{"compound": "ordered Mg0.75Zn0.25Pt", "space_group": "I4/mmm", "system": "neutral magnesium antisite on the zinc site, 32-atom host supercell, chemical potentials taken from the elemental phases", "method": "r2SCAN+SOC", "remark": "doubtful: it includes the strain energy of another functional's geometry", "defect formation energy [eV]": -0.50}
{"compound": "Ni2CuAl3", "space_group": "P2_1/m", "system": "neutral copper vacancy, 24-atom host supercell, chemical potentials taken from the elemental phases", "method": "HSE", "remark": "doubtful: it includes the strain energy of another functional's geometry", "defect formation energy [eV]": 0.33}
{"compound": "V3C", "space_group": "Pmmn", "system": "neutral carbon vacancy, in the carbon-rich limit, using a cell of 32 atoms", "method": "PET-OMat-S (machine-learned potential)", "defect formation energy [eV]": 1.90}
{"compound": "Zr5P2Se4", "space_group": "C2/m", "system": "neutral selenium vacancy (6-fold site), 33-atom host supercell, chemical potentials taken from the elemental phases", "method": "PET-OMAD-S (machine-learned potential)", "remark": "doubtful: it includes the strain energy of another functional's geometry", "defect formation energy [eV]": 4.02}
{"compound": "Mg5Al9", "space_group": "R-3m", "system": "neutral magnesium antisite on the aluminum site (site 2 of 3), in the magnesium-rich limit, using a cell of 56 atoms", "method": "r²SCAN", "defect formation energy [eV]": 0.02}
{"compound": "PdAu3Al", "space_group": "C2/m", "system": "neutral interstitial gold, 30-atom host supercell, chemical potentials taken from the elemental phases", "method": "r²SCAN", "defect formation energy [eV]": 2.47}
{"compound": "SrIr2In2", "space_group": "P4/nmm", "system": "neutral iridium vacancy (4-fold site), 30-atom host supercell, chemical potentials taken from the elemental phases", "method": "optPBE-vdW", "remark": "doubtful: it includes the strain energy of another functional's geometry", "defect formation energy [eV]": -0.28}
{"compound": "Ba4SrIn6", "space_group": "P-6m2", "system": "neutral indium vacancy (5-fold site), 33-atom host supercell, chemical potentials taken from the elemental phases", "method": "r²SCAN", "defect formation energy [eV]": 1.23}
{"compound": "FeCoNiGa", "space_group": "I-4m2", "system": "neutral iron antisite on the gallium site, 32-atom host supercell, chemical potentials taken from the elemental phases", "method": "GGA-PBEsol", "defect formation energy [eV]": 0.95}
{"compound": "TaMo3", "space_group": "P4/mmm", "system": "neutral molybdenum vacancy (site 3 of 4), in the molybdenum-rich limit, using a cell of 32 atoms", "method": "optB88-vdW", "remark": "doubtful: it includes the strain energy of another functional's geometry", "defect formation energy [eV]": 3.68}
{"compound": "Sc2GaAl5N8", "space_group": "Cm", "system": "neutral Al vacancy (site 3 of 4), 32-atom cell, from the pure elements", "method": "HSE", "remark": "doubtful: it includes the strain energy of another functional's geometry", "defect formation energy [eV]": 9.17}
{"compound": "MgCd2ZnSe4", "space_group": "Pm", "system": "neutral H interstitial, 32-atom cell, from the pure elements", "method": "SevenNet-0 (machine-learned potential)", "defect formation energy [eV]": 0.53}